{"compound": "Rh(CH2CHCH2)3* + H* -> Rh(CH2CHCH2)2* + CH3CHCH2* on Rh (100)", "method": "harmonic transition-state theory on RPBE//rev-vdW-DF2", "remark": "a bond is so stretched that an adsorbate may be little more than its pieces; the saddle is only one stage's, and another may be higher; the barrier may be far too high, as the path may not begin at the reactant's lowest pose; the path may not begin at the reactant's pose; DFT didn't follow the whole path; the saddle is mainly another motion than the bond's breaking", "log10 of the forward rate constant in site⁻¹ s⁻¹ at 200 °C and unit coverages": 0.9, "log10 of the forward rate constant in site⁻¹ s⁻¹ at 300 °C and unit coverages": 2.9, "log10 of the forward rate constant in site⁻¹ s⁻¹ at 400 °C and unit coverages": 4.4}
{"compound": "β-Si3N4(0001) surface terminated with 6.0 NH2 and 6.0 NH per nm²", "system": "band of the bend of NH bonded to two Si (2 modes per cell) at the reacting site before the step N-H* + B2H6 → N-B2H5* + H2, cell area 1.5 nm²", "method": "rev-vdW-DF2", "remark": "not checked against measurements", "out-of-plane IR intensity per cell [km/mol]": 18}
{"compound": "H-passivated Ge(001)-(2×1)", "system": "reaction GaCH3(g) + H* → GaH(CH3)* (insertion in a surface bond) at a surface Ge atom, 2.56 nm² surface cell", "method": "HSE06-D3(BJ)//r2SCAN+rVV10", "remark": "not checked against measurements", "adsorption energy before reaction, E(adsorbed) − E(separated) [eV]": -0.72, "E(product) − E(separated reactants) [eV]": -1.49}
{"compound": "dinickel silicide", "space_group": "Pnma, no. 62", "system": "Ni randomly substituted for Si, defect site fraction 6.2/100 overall, 19% on Si sites, spin-polarized with FM initial guess", "method": "r2SCAN on PBEsol geometries", "remark": "this functional tends to overestimate metals' moments", "site-averaged absolute magnetic moment [μ_B]": 0.06, "largest local magnetic moment magnitude [μ_B]": 0.64}
{"compound": "non-crystalline HfO2 carrying 6.7 OH per nm² of surface", "system": "surface O atom (bonded to 3 Hf; 3.9 Å below the adsorbate-free surface's top heavy atom) beside reacted SiMe2Cl2 (split into C2H6ClSi (on O) and Cl (on Hf)), surface coverage 0.84 nm⁻²", "method": "r2SCAN ΔSCF on r2SCAN+rVV10 geometries", "remark": "its lab check passed, but had no case like this; one small patch, and a learned potential made the glass; other products may be lower", "O 1s binding energy (referenced to the vacuum level of the adsorbate-free surface, calibrated to one measured line) [eV]": 534.18, "O 1s CLS relative to the substrate component [eV]": -0.17, "initial-state component of the O 1s binding energy shift with respect to the substrate line [eV]": -0.25, "final-state (screening) contribution to the O 1s binding energy shift from the substrate line [eV]": 0.08}
{"compound": "one Ta atom filling a single Nb vacancy 0.7 Å beneath the Si-terminated (10-12) facet of NbSi2", "method": "rev-vdW-DF2", "d_min(Ta–Nb) [Å]": 3.20}
{"compound": "uncovered (110) surface of TiO2 with the rutile structure", "system": "ordered monolayer of the phosphonic acid C6H6F9O3P (R-PO(OH)2 → RPO3H* + H*, R = 1H,1H,2H,2H-perfluorohexyl, H* on a surface anion), surface density 2.61 molecules per nm², 1 in each cell", "method": "rev-vdW-DF2", "remark": "not checked against measurements; sensitive to the slab's thickness", "ΔE_rxn per molecule (vs uncoated surface + gas, negative if favourable) [eV]": -2.96, "monolayer formation energy per unit area from the uncoated surface and the gas (negative if favourable) [eV/nm²]": -7.7}
{"compound": "Al(CH3)2* on Al/Sc-terminated Al3Sc(111) precovered with 5.2 I*/nm²", "system": "surface cell area 1.16 nm²", "method": "rev-vdW-DF2", "remark": "the layer rearranges into a higher form than its reference, and a lower one may exist", "minimum Al-Al bond length between adsorbate and surface [Å]": 2.66, "shortest interfacial Al–Sc bond, adsorbate Al to surface Sc [Å]": 2.96, "shortest interfacial C–Sc bond, adsorbate C to surface Sc [Å]": 2.69, "shortest interfacial H–Sc bond, adsorbate H to surface Sc [Å]": 2.28, "maximum Al-C bond length within the adsorbate [Å]": 2.00, "maximum C-H bond length within the adsorbate [Å]": 1.11}
{"compound": "Sc_Si defect 4.5 Å beneath the Mo/Si-terminated tetragonal MoSi2(110) surface", "method": "rev-vdW-DF2", "Sc height above the topmost atoms of the clean surface [Å]": -4.49, "Sc off-centering distance [Å]": 0.09, "d_min(Sc–Si) [Å]": 2.66, "d_min(Sc–Mo) [Å]": 2.68, "net Bader charge of Sc [e]": 1.28, "largest shift in a host atom's position [Å]": 0.15}
{"compound": "ZrSSe (S-Zr-Se upward) on SnSe2, AbC CaB stacked heterobilayer", "system": "registry given bottom first, anions in caps, strained to a shared lattice constant a", "method": "optB86b-vdW", "remark": "not checked against measurements; sensitive to the choice of valence shells", "energy difference ΔE from the AbC AbC configuration [meV per unit cell]": 75.12, "perpendicular distance between facing atomic planes of neighbouring layers [Å]": 3.563}
{"compound": "amorphous mixed oxide of indium, gallium and zinc in the atomic proportions 5:1:3", "system": "In atom (neighbours O at 2.11, 2.16, 2.17, 2.18, 2.29 and 2.30 Å; nearest metal Zn at 3.25 Å; 5.13 Å from the defect) at an O vacancy with one H 2.3 Å away (charge 0; as H on metal; the missing O was bonded to 3 In and 1 Zn; the metals nearest to the vacant site are In at 1.9 Å, In at 2.0 Å, In at 2.7 Å, Zn at 2.7 Å and In at 3.4 Å)", "method": "r²SCAN", "remark": "not checked against measurements; a learned potential made the glass; the structure isn't a minimum in HSE06; this method's Ga and In couplings were 30 to 70% too small in two measured radicals; the isotropic part lacks core polarization; this form is never the stable one in HSE06", "Fermi contact term for ¹¹⁵In [MHz]": 79.0, "A_min(¹¹⁵In) (hyperfine principal value of smallest magnitude) [MHz]": 76.3, "¹¹⁵In HFCC (intermediate-magnitude principal component) [MHz]": 76.6, "¹¹⁵In A-tensor principal value (largest by absolute value) [MHz]": 84.2}
{"compound": "MgZn7Se8", "space_group": "F-43m, no. 216", "system": "P at the Mg position, ordered alloy", "method": "r²SCAN", "d_min(P–Se), q = +2 [Å]": 2.37, "P displacement from the ideal lattice site, charge state +2 [Å]": 0.01, "d_min(P–Se), q = +1 [Å]": 2.42, "P displacement from the ideal lattice site, charge state +1 [Å]": 0.10, "d_min(P–Se), q = 0 [Å]": 2.50, "P displacement from the ideal lattice site, charge state 0 [Å]": 0.88}
{"compound": "one Sr adatom on free-standing monolayer 1H-MoS2 with a 21.8° pentagon-heptagon tilt boundary containing Mo-Mo bonds", "method": "RPBE on r2SCAN+rVV10 geometries", "remark": "not checked against measurements; assumes that the spin changes freely", "through-sheet diffusion barrier from where the atom lands [eV]": 7.14}
{"compound": "α-phase Ga2O3 (space group R-3c) with 6.25% of the Ga atoms replaced by W (2.6×10²¹ cm⁻³)", "system": "periodic charge-neutral doping, pristine r2SCAN lattice constants, SOC not included", "method": "LAK on r2SCAN geometries", "remark": "not checked against measurements", "dopant scattering strength for electrons 1.91 eV from the band edge at scattering vector 0.86 Å⁻¹, as rms matrix element times cell volume [eV Å³]": 12}
{"compound": "GaAs(110), with one OH on each top Ga and one H on each top As", "system": "reaction O-H* + InMe3 → O-InMe2* + CH4 (first ligand exchange), 1.35 nm² cell", "method": "r2SCAN+rVV10", "Bader charge on the reacting H atom in the transition state [e]": 0.51, "Bader charge on the reacting In atom in the transition state [e]": 1.43, "Bader charge on the reacting C atom in the transition state [e]": -0.43}
{"compound": "amorphous mixed oxide of indium, gallium and zinc in the atomic proportions 1:2:1", "system": "Ga atom (bonded to 4 O; to 5 O without the defect; 2.81 Å from the defect) at interstitial H (charge -1; as H on metal; nearest metals Ga at 1.5 Å, Ga at 2.6 Å, Ga at 2.8 Å, Ga at 3.4 Å and Zn at 3.4 Å)", "method": "LAK on r2SCAN geometries", "remark": "such values missed their lab check; a learned potential made the glass; usually not the lowest form at this charge; includes a lasting rearrangement of the glass", "C_Q(⁷¹Ga) [MHz]": 23.4}
{"compound": "HfZrO4", "space_group": "Pc", "system": "N on O's site next to Sr on Hf's site, polar orthorhombic phase, Hf and Zr in alternate (001) planes, charge -1, at a 4-fold site of O, C1 symmetry, local vibrational mode: the only one, mainly a stretch of O-N", "method": "PBEsol at r2SCAN's lattice", "remark": "its lab check passed, but had no case like this; may lie within the host's longitudinal optical band", "harm. freq. [1/cm]": 819}
{"compound": "one Ca atom on free-standing monolayer 1H-WS2 with a vacancy of one W and all its six S neighbours", "method": "r2SCAN+rVV10", "remark": "not checked against measurements; the empty opening is metastable; leaving the opening costs more", "through-sheet diffusion barrier from where the atom lands [eV]": 0.68}
{"compound": "an extra Ni atom in amorphous Al3O3N", "system": "Fermi level at mid-gap", "method": "DD-PBE0 on r2SCAN geometries", "remark": "not checked against measurements; a learned potential made the glass", "equilibrium charge state [e]": 1}
{"compound": "the aqueous cleavage of the Si-O bond of SiF3-OTi(OH)3 (a cluster model of a silicate of Ti) by acid hydrolysis with H3O⁺", "system": "3 further explicit waters, etchant at 1 mol/L, associative path", "method": "ωB97M-V/SMD//B3LYP-D4", "remark": "this method missed its lab check; the change with temperature is unreliable; the metal has fewer neighbors than in many solids, so may react far more easily than its film; the metal may hold too few waters; forms with a further bridge, which can be much lower, were left out", "largest free energy barrier at 80 °C measured from the reactants or any preceding minimum [kJ mol⁻¹]": 41.7, "log10 of the Eyring rate constant per bond (s⁻¹) at 80 °C and 1 M etchant": 6.7, "largest free energy barrier at 160 °C measured from the reactants or any preceding minimum [kJ mol⁻¹]": 57.9, "log10 of the Eyring rate constant per bond (s⁻¹) at 160 °C and 1 M etchant": 6.0}
{"compound": "amorphous Ga-Zn-O with Ga:Zn = 5:1", "system": "O atom (bonded to 3 Ga at 1.85 to 1.89 Å) (the highest in coupling of 4 such), quenched, defect-free, sample ID 8", "method": "r2SCAN with semicore states", "remark": "such values missed their lab check; a learned potential made the glass", "oxygen-17 quadrupolar coupling C_Q [MHz]": 5.83}
{"compound": "amorphous In-Zn oxide (In:Zn = 1:5)", "system": "O atom (bonded to 2 In and 2 Zn at 1.98 to 2.23 Å), defect-free, quenched sample 3", "method": "r2SCAN with semicore states", "remark": "such values missed their lab check; a learned potential made the glass", "oxygen-17 quadrupolar coupling C_Q [MHz]": 2.43}
{"compound": "vitreous Ta3N5", "system": "reaction Ta-N + NH3 → Ta-NH2 + H-N of one molecule with one Ta-N bond, one site selected for a low-lying transition state and product, d(Ta–N) = 2.2 Å, ∠Ta–N–Ta = 94° and 172° involving this bond, attacked Ta with 6 N neighbors, leaving N with 3 Ta", "method": "PBE0-D3(BJ) on r2SCAN+rVV10 geometries", "remark": "barely checked against measurements; a learned potential made the glass; other bonds change too; probably about 0.2 eV too low, to judge by coupled cluster on molecules; the search is unsure in glasses with a metal; next to no barrier is left with zero-point energy; the attacked bond doesn't fully break", "activation energy relative to the molecule's lowest-energy state next to the bond [eV]": 0.06}
{"compound": "reaction Co(tmeda)Cl2* + BH2* → Co(tmeda)Cl* + BH2Cl* on Co(0001)", "system": "tmeda: tetramethylethylenediamine", "method": "harmonic transition-state theory on RPBE//rev-vdW-DF2", "remark": "a bond is so stretched that an adsorbate may be little more than its pieces; the barrier may be far too high, as the path may not begin at the reactant's lowest pose; the path's real top is probably higher; only an estimate, as no saddle converged; further bonds break past the saddle", "log10 of the forward rate constant in site⁻¹ s⁻¹ at 200 °C and unit coverages": -7.9, "log10 of the forward rate constant in site⁻¹ s⁻¹ at 300 °C and unit coverages": -4.4, "log10 of the forward rate constant in site⁻¹ s⁻¹ at 400 °C and unit coverages": -1.9}
{"compound": "zirconium nitride", "space_group": "Fm-3m, no. 225", "system": "under uniaxial compression along [110], all other stress components relaxed", "method": "r²SCAN", "remark": "not checked against measurements; approximate; only a few wavevectors were tested", "ideal strength (true stress, limited by elastic instability) [GPa]": 108.0, "compressive strain (L_0 − L)/L_0 at the first loss of stability [%]": 20.4}
{"compound": "hexagonal germania", "system": "Hf at the Ge position neighboring an O-site vacancy, charge +1, spin 1/2, about C1 symmetry, nucleus: O with 2 Ge at 1.74 to 1.75 Å, 3.36 Å from the atom with the most spin", "method": "DD-PBE0 on HSE06 geometries", "remark": "this charge is never the stable one", "a_iso(¹⁷O) [MHz]": -6.42, "¹⁷O dipolar hyperfine coupling T (A∥ = a_iso + 2T) [MHz]": -0.80, "¹⁷O quadrupole coupling constant [MHz]": -7.52, "Voronoi atomic spin population ρ [electrons]": 0.012}
{"compound": "β-Ga2O3:V (C2/m) with [V] = 3.2×10²¹ cm⁻³ (8.33% of the Ga sites)", "system": "periodic supercell, dopant charge state q = 0, site next to 6 O, undoped r2SCAN cell parameters, SOC not included", "method": "HSE06 on r2SCAN geometries", "remark": "not checked against measurements; other states lie between the host-like edges", "theoretical doped-minus-undoped band gap difference using the host-like band edges [eV]": 0.248, "theoretical gap between occupied and unoccupied bands of the doped supercell at the sampled k-points [eV]": 2.664}
{"compound": "diamond (carbon)", "system": "Pt diffusing interstitially, path: the lowest for long-range travel, charge 0", "method": "r²SCAN", "remark": "a rival form or path lies close; this method missed its lab check", "pressure derivative of the migration barrier, dE_m/dP [Å^3]": 1.2, "strain derivative of the migration barrier for biaxial strain in the (001) plane (tensile positive), minimum over orientations [meV/%]": -233, "highest slope of migration energy vs. tensile biaxial strain in the (001) plane among hop orientations [meV/%]": 131, "minimum strain derivative of the migration barrier over orientations, uniaxial stress along [110] (tensile strain positive) [meV/%]": -273, "maximum strain derivative of the migration barrier over orientations, uniaxial stress along [110] (tensile strain positive) [meV/%]": 187}
{"compound": "vanadium carbide", "space_group": "Fm-3m, no. 225", "system": "(110) cleavage, both surfaces V–C terminated, initial interplanar distance 1.47 Å at the cleavage plane", "method": "r²SCAN", "remark": "r2SCAN probably overstates the clean faces' magnetism", "decohesion stress at 0.15 Å opening without atomic relaxation [GPa]": 30.4, "decohesion stress at 0.3 Å opening without atomic relaxation [GPa]": 46.4, "decohesion stress at 0.45 Å opening without atomic relaxation [GPa]": 52.6, "decohesion stress at 0.53 Å opening without atomic relaxation [GPa]": 53.3, "decohesion stress at 0.6 Å opening without atomic relaxation [GPa]": 52.8, "decohesion stress at 0.8 Å opening without atomic relaxation [GPa]": 47.1}
{"compound": "cubic Sc2O3", "space_group": "Ia-3", "system": "Al on Sc's site next to N on O's site, in its lowest form at each charge", "method": "DD-r2SCAN", "remark": "the supercell may bias an open shell's anisotropy; not checked against measurements", "lowest principal value of the force dipole tensor at defect charge q = +2, Fermi level at the top of the valence band (positive when it dilates the crystal) [eV]": -8.9, "median eigenvalue of P_ij for q = +2 and E_F = E_v (positive = lattice expansion) [eV]": -1.1, "P_1 in the +2 charge state for E_F = E_v (elastic dipole principal values ordered P_1 ≥ P_2 ≥ P_3, positive for dilatation of the crystal) [eV]": 7.0}
{"compound": "gaseous Y(NH2)(NMe2)2", "system": "name: amidobis(dimethylamido)yttrium", "method": "CCSD(T)//ωB97X-D3(BJ)", "remark": "not checked against measurements", "VIE [eV]": 7.59, "AIE [eV]": 7.07, "EA (adiabatic) [eV]": 0.42, "first VDE of the corresponding monoanion [eV]": 0.68}
{"compound": "gaseous SiMe2F(NHSiMe3)", "system": "name: fluorodimethyl(trimethylsilylamino)silane", "method": "G0W0@ωB97X-D3(BJ)//ωB97X-D3(BJ)", "remark": "not checked against measurements", "ionisation energy of occupied level 19, counted from the highest, degenerate levels grouped [eV]": 22.1, "ionisation energy of occupied level 20, counted from the highest, degenerate levels grouped [eV]": 22.9, "ionisation energy of occupied level 21, counted from the highest, degenerate levels grouped [eV]": 26.1, "ionisation energy of occupied level 22, counted from the highest, degenerate levels grouped [eV]": 36.2}